{"compound": "CuAu2Zn6", "space_group": "Immm", "method": "DFT (r2SCAN)", "3d-projected local density of states at the Fermi level per eV per copper atom": 0.064, "5d-projected local density of states at the Fermi level per eV per gold atom": 0.051, "3d-projected local density of states at the Fermi level per eV per zinc atom": 0.006}
{"compound": "Ag2MnGeTe4", "space_group": "Pmn21", "method": "hybrid DFT (HSE06)", "calculated smallest valence-to-conduction band separation at the same k-point [eV]": 0.96, "calculated band gap including spin-orbit coupling [eV]": 0.86}
{"compound": "Zn2CaCs3F9", "space_group": "P-3m1, trigonal", "method": "DFT (r2SCAN)", "V/N [A^3/atom]": 16.0}
{"compound": "Au2AgF8", "space_group": "P21/c, monoclinic", "method": "DFT (r2SCAN)", "⟨q_Bader⟩(Ag) [e]": 1.31, "⟨q_Bader⟩(Au) [e]": 1.59, "⟨q_Bader⟩(F) [e]": -0.56}